Calculated properties

| compound | system | functional | average distance between the defect Li atom and 4 neighboring N atoms [angstrom] | net μ_spin [μB] |
|---|---|---|---|---|
| wurtzite gallium mononitride | In dopant on a Ga site neighboring a Li dopant on a Ga site, defect charge -2, Cs point symmetry | DFT-r2SCAN | 2.016 | 0 |